Simulation summary

formula & system & functional & remark & result \\
\hline
free-standing (101) slab of tetragonal (P42/nmc) ZrO2 with 6 cation layers & indexed on a 3.6 × 3.6 × 5.2 Å cell, bare, doped with 1 Ge for Zr per 45 Å² cell, dopants in the middle layers & PBEsol on r²SCAN+rVV10 geometries & not checked against measurements & dopant solution energy (source: rutile GeO2, sink: monoclinic ZrO2) 0.161 eV per Ge; magnitude of the doping-induced change in the vacuum-level step 0.02 eV \\
free-standing Hf0.5Zr0.5O2 slab (parent phase: polar orthorhombic Pca21, orientation: (001), cation layers: 6) & polar axis c, Hf and Zr in alternate planes, 1×2 cell, with 2 × (OH⁻ added on the positive face and H⁺ added on the negative face), doped with 1 Ge for Hf per 53 Å² cell, dopants in the outermost cation layer at the polarization's positive face & one-shot HSE06 on r²SCAN+rVV10 orbitals and geometries & not checked against measurements & dopant solution energy (source: rutile GeO2, sink: monoclinic HfO2) -0.361 eV per Ge \\